Calculated properties

| Formula | Case | Method | Remark | Result |
|---|---|---|---|---|
| La-doped antipolar orthorhombic Pbca ZrO2 with 6.25% La on the cation sites and 1.56% charge-compensating O vacancies on the O sites | polar-phase (001) in-plane lattice, ε∥ = -3%, this phase in its lowest-energy epitaxial orientation, single quasirandom Zr30La2O63 supercell | r2SCAN+rVV10 | - | ECN(La) 6.4; mean bond length at La sites 2.383 Å; ECN(Zr) 6.7; mean bond length at Zr sites 2.141 Å; ECN(O) 3.3; mean bond length at O sites 2.145 Å |
| tetragonal (P42/nmc) HfO2 with La on 12.5% of the cation sites, Si on 6.25% of the cation sites and compensating vacancies on 3.12% of the O sites | stress-free, one quasi-random Hf26La4Si2O62 cell | r2SCAN+rVV10 | the tetragonal cell is distorted, and is tetragonal only on average | ECN(La) 7.6; mean bond length at La sites 2.431 Å; ECN(Hf) 6.6; mean bond length at Hf sites 2.139 Å; ECN(Si) 4.1; mean bond length at Si sites 1.657 Å |
| polar orthorhombic (Pca21) Hf0.5Zr0.5O2 with La on 12.5% of the cation sites and compensating vacancies on 3.12% of the O sites | clamped to the polar phase's (111) plane at 0% biaxial strain, in its own lowest orientation, one quasi-random Hf14Zr14La4O62 cell | r2SCAN+rVV10 | - | ECN(La) 7.2; mean bond length at La sites 2.432 Å; ECN(Hf) 6.6; mean bond length at Hf sites 2.133 Å; ECN(Zr) 6.2; mean bond length at Zr sites 2.132 Å |